DFT results

- Hf2 S9 Se1 Sn3 (space group Cm, no. 8), two-dimensional crystal, 2 layers: HSEsol CBM depth below vacuum 5.22 eV